Calculated properties

With r²SCAN, we obtain for intermetallic Ta2RhPt [No. 123] a DOS at the Fermi level of 0.62 per eV per atom. With r²SCAN, we obtain for intermetallic SrAu5 [No. 216] a DOS at the Fermi level of 0.25 per eV per atom. Calculations on intermetallic Ba5Ag4Zn [No. 123] with r²SCAN yield a DOS at the Fermi level of 0.91 per eV per atom. Calculations on Hf4Fe3Ir [Pmmm] with r²SCAN yield a DOS at the Fermi level of 0.44 per eV per atom.